Simulation summary

r²SCAN predicts that the (010) surface of YMg2Co (space group P-1) (ending in Y over MgCo) has a displacement of surface yttrium atoms away from the middle of the slab of -0.12 Å. r2SCAN with HSE06 band edges gives a nitrogen-on-tellurium substitution (NTe) in Sr2TeF2 (space group I4/mmm) a number of unpaired electrons (q = +2) of 1, a number of unpaired electrons (q = +1) of 0.00 and a number of unpaired electrons (q = -1) of 0.00. r2SCAN+rVV10 gives the (010) K3DyAs2S8 surface (space group C2/c) (top layer half a layer of K, then KS2) a displacement of surface potassium atoms away from the middle of the slab of -0.58 Å. HSE06 predicts that the arsenic-vacancy pair (AsGe–VGe) in rutile GeO2 (remark: the host may rearrange around As_Ge–v_Ge(0); As_Ge–v_Ge can rearrange into a lower defect) has a (0/−2) defect level above the top of the valence band of 1.49 eV and a (0/−2) defect level below the bottom of the conduction band of 2.25 eV. r2SCAN with HSE06 band edges predicts that a nitrogen-on-oxygen substitution (NO) in delafossite AgScO2 has a (+1/0) defect level above the top of the valence band of 0.53 eV, a (+1/0) defect level below the bottom of the conduction band of 2.98 eV, a (0/−1) defect level above the top of the valence band of 1.15 eV and a (0/−1) defect level below the bottom of the conduction band of 2.36 eV. r²SCAN gives the (0001) β-Ge3N4 surface (top layer Ge3N4, then Ge3N4) a depth of empty surface states below the conduction band minimum of 1.03 eV and a mean tensile surface stress (τ_11 + τ_22)/2 of 0.4 N/m. HSE06 gives the (010) Fe(TeO3)F surface (space group P21/c) (top layer F (out of O2F), then half a layer of Fe, Te, O, O2F, 2 O (out of O2F) and O, from the bulk band edges) an E_vac − E_VBM of 8.41 eV. r2SCAN with HSE06 band edges gives a silicon monovacancy (VSi) in AgCuHgSiS4 (space group I-4) a number of unpaired electrons (q = +3) of 1, a number of unpaired electrons (q = +2) of 0.00, a number of unpaired electrons (q = 0) of 0.00, a number of unpaired electrons (q = -1) of 1 and a number of unpaired electrons (q = -2) of 0.00. r²SCAN gives the (010) NdP3O9 surface (space group C2221) (top layer 2 O, then 2 P, from the bulk band edges) (remark: 4f levels left out) a CBM depth below vacuum of 4.15 eV. r²SCAN gives the (001) surface of BiMoO4F (space group C2/m) (ending in O over Mo) an offset of occupied surface levels above the VB edge of 0.21 eV and a mean tensile surface stress (τ_11 + τ_22)/2 of 0.6 N/m. r²SCAN predicts that the (100) KPO2F2 surface (space group Pnma) (top layer half a layer of F, then K, from the bulk band edges) has an E_vac − E_VBM of 7.40 eV. r²SCAN gives rhombohedral perovskite LaNiO3 a Ni local moment of 0.98 μB. r2SCAN with HSE06 band edges gives F on O's site in LiGaW2O8 (space group P2/c) (site 4g at 0.37 0.38 0.43) a no-phonon line energy for hole trapping by the defect in charge state 0 of 3.69 eV, a structural relaxation energy after a defect of charge 0 captures a hole of 0.87 eV, an average phonon energy for hole capture in charge state 0 of 84 meV, a lower bound to the Huang-Rhys S factor for hole capture at a centre in charge state 0 of 10.4, a classical activation energy for non-radiative capture of a hole by the defect with charge 0 of 2.28 eV and a luminescence peak if a centre of charge 0 captures a hole radiatively of 2.82 eV. r2SCAN with HSE06 band edges predicts that a hydrogen interstitial defect (H_i) in Cu2MgSiSeS3 (space group Cm) has a number of unpaired electrons (q = +1) of 0.00, a number of unpaired electrons (q = 0) of 1 and a number of unpaired electrons (q = -1) of 0.00. r²SCAN predicts that the (11-1) V5S8 surface (space group C2/m) (top layer S, then S and V) has a mean tensile surface stress (τ_11 + τ_22)/2 of 0.0 N/m. r²SCAN gives the (010) surface of Sr3WO6 (space group P21/c) (ending in O over O and SrO, from the bulk band edges) a CBM depth below vacuum of 2.54 eV. r²SCAN gives Fe and N on each other's sites in FeN (space group F-43m) (charge: 0) an energy cost of swapping two nearby atoms of 6.95 eV. HSE06 predicts that the tin-tin pair (SnGa–SnGa) in hexagonal GaN (remark: shallow levels aren't counted) has a highest stable charge state q_max of 2 e and a most negative stable charge state of 1 e. r²SCAN predicts that the (011) Ba2Cd(HPO4)2(H2PO4)2 surface (space group P21/c) (top layer BaHO2, then HO) has an offset of occupied surface levels above the VB edge of 0.15 eV, a depth of empty surface states below the conduction band minimum of 0.13 eV and a mean tensile surface stress (τ_11 + τ_22)/2 of 0.7 N/m. HSE06 gives a lithium-on-cadmium substitution (LiCd) in Ag2CdO4 (space group I41/a) (remark: further charges may be stable) a (+1/−1) defect level above the top of the valence band of 0.64 eV and a (+1/−1) defect level below the bottom of the conduction band of 1.51 eV. r²SCAN gives the (212) Ag2BiS3 surface (space group P-1) (top layer Ag2BiS2 (out of Ag2BiS3), then Ag2BiS3 and, on the other side, top layer S (out of Ag2BiS3), then Ag2BiS3) a surface energy averaged over both terminations of 0.35 J/m2 and an average isotropic surface stress (positive = tensile) of 0.3 N/m. r2SCAN with HSE06 band edges predicts that N on O's site in SrNb2O4 (space group Pbcm) (site 8e at 0.01 0.14 0.5, in the growth that favours it most) has a formation energy at the VBM for charge state 0 of 1.29 eV and a formation energy at the VBM for charge state -1 of 1.35 eV. HSE06 gives the (10-11) WO3 surface (space group R-3c) (top layer half a layer of O, then O and W, from the bulk band edges) an E_vac − E_VBM of 10.04 eV. r²SCAN gives Pd_i migration in Y2O3 (space group Ia-3) (bixbyite, 2+ charge state, unpaired electrons: 2) (remark: If the spin changes on the way, to 0 unpaired electrons, the barrier in r2SCAN could be as low as 1.27 eV; If the spin changes on the way, to 0 unpaired electrons, the barrier in HSE06 could be as low as 1.28 eV) a ΔE_m for 3D migration of 1.82 eV.